Simulation summary

| Crystal | Space group | System | Functional | Remark | Result |
|---|---|---|---|---|---|
| the gas-phase reaction HfCp2(NMe2)2 → HfCp2H(NMe2) + MeN=CH2 | - | - | ωB97M(2)//PBE0-D3(BJ) | not checked against measurements | enthalpy change of the reaction at 298 K 152.9 kJ mol⁻¹ |
| alpha-quartz GeO2 | P3121 | P on Ge's site, in its lowest form at each charge | DD-r²SCAN | not checked against measurements | lowest principal value of the defect elastic dipole, q = +1, Fermi energy at the valence-band maximum (expansion positive) -3.9 eV; intermediate principal value of the elastic dipole tensor (positive = expansive) for charge state +1, Fermi level at the VBM -3.0 eV; largest principal value of the elastic dipole tensor in charge state +1 with the Fermi level at the VBM (positive for lattice expansion) -1.3 eV |
| C | Fd-3m | Fe migration by the interstitial mechanism, path: the lowest for long-range travel, charge +1 | PBEsol | - | activation barrier for hopping 1.68 eV |
| perovskite SrTiO3 with 3 Y for Sr and 3 Al for Ti in 8 formula units | - | one quasi-random cell, stress-free, space group P1, pseudocubic axes a ≤ b ≤ c, single domain at 0 K and fixed strain | r²SCAN+rVV10 with PBEsol's Born charges and ε∞ | this method missed its lab check; the cell is polar, so this may be a frozen ferroelectric's response; omits the quantum motion that keeps real SrTiO3 non-polar | a-axis relative permittivity between −1 and +1 MV/cm 80.7; polarization change ΔP along a under 1 MV/cm applied in the dielectrically stiffer sense 6.52 μC/cm²; a-axis stored energy density U at 1 MV/cm for the stiffer polarity 2.92 J/cm³; ΔP_a at E = 1 MV/cm (softer polarity) 7.58 μC/cm²; dielectric energy density under 1 MV/cm applied in the more polarizable sense along a 3.45 J/cm³ |
| Cp adsorbed on Ni/Si-terminated NiSi(111) precovered with 13.0 Si per nm² | - | cell cross-section 1.16 nm^2 | rev-vdW-DF2 | this method missed its lab check on clean surfaces | E_f (vs. CH₄(g), H₂(g)) 5.21 eV; adsorption energy penalty vs. the clean surface (positive = weaker binding) 0.93 eV |
| AlCl* on Ru(0001) | - | cell cross-section 1.02 nm^2 | rev-vdW-DF2 | - | work function at an adsorbate density of 1.0 nm⁻² 5.63 eV; adsorbate Bader charge, averaged over the adlayer, at 1.0 adsorbates/nm² 0.92 e; work function at an adsorbate density of 7.9 nm⁻² 5.26 eV; adsorbate Bader charge, averaged over the adlayer, at 7.9 adsorbates/nm² 0.98 e; work function at an adsorbate density of 8.8 nm⁻² 5.33 eV; adsorbate Bader charge, averaged over the adlayer, at 8.8 adsorbates/nm² 0.98 e |
| diamond cubic silicon | - | nearest-neighbor Hᵢ–C(Si) pair, total spin moment of 0 μB in the +1 charge state and 1 μB in the 0 charge state | r2SCAN | one charge would lose its carrier to a band | offset ΔQ of the potential energy curve minima for charge states +1 and 0 0.91 amu^½ Å; largest atom displacement on changing charge state, +1/0 0.09 Å |
| amorphous In-Ga-Zn oxide (In:Ga:Zn = 1:4:1) | - | O atom (neighbours Ga at 1.89 Å (which has 4 O), Ga at 1.93 Å (4 O), Ga at 1.93 Å (4 O)), defect-free, quenched sample 1 | r2SCAN | not checked against measurements; a learned potential made the glass | initial-state O 1s core-level binding energy shift relative to the O average in the defect-free film 0.94 eV |
| gas-phase dissociation InMe2I⁺ → InMe2⁺ + I | - | - | ωB97M-V//ωB97X-D3(BJ) | not checked against measurements | dissociation energy (T = 0 K) 0.50 eV |
| gaseous InFCl2 | - | name: dichlorofluoroindium | ωB97M-V//ωB97X-D3(BJ) | not checked against measurements | IP_vert 12.17 eV; first adiabatic ionization energy 11.35 eV; vertical electron affinity EA_v 1.14 eV; adiabatic electron affinity E_ea 2.43 eV; anion vertical detachment energy 3.50 eV |
| Si₂₂C₂₂O₃₃H₆₆ model of organosilicate glass (SiCOH) with a methyl-to-silicon ratio of 1 | - | one N2 molecule, at the migration bottleneck of one glass model, centred 1.81 Å from the nearest atom before gas insertion, tightest contact 2.46 Å from guest N to host H | rev-vdW-DF2 on r²SCAN+rVV10 geometries | not checked against measurements; the glass is a bond-switching model; one of the path's saddles is unconfirmed, so the barrier may be too low | E_TS − E_gas for permeation (TS: highest point of the easiest path through the glass, gas: free-gas reference state) 0.26 eV; energy barrier for diffusion along the easiest path through the glass (highest point minus lowest-energy site) 0.45 eV |
| La substituting for Zr at the 180° domain wall on (010) in ferroelectric orthorhombic (Pca2_1) ZrO₂ | - | opposite tetragonal-mode signs in the two domains, no polar-layer offset (locally Pbca), q = -1, defect at nonpolar parent coordinates (0, 0, 0), 54 Å² of DW per defect, DW motion with O crossing the cation plane | LDA on r²SCAN+rVV10 geometries | not checked against measurements; uncorrected for its images' field, which can attract the wall | E_a for the wall step through the defect, easier direction 0.649 eV; energy barrier for the domain wall to step through the defect in the harder direction 0.732 eV; overall energy barrier for the domain wall to pass the defect, easier direction 0.786 eV; overall activation energy for the domain wall to cross the defect, harder direction 0.857 eV |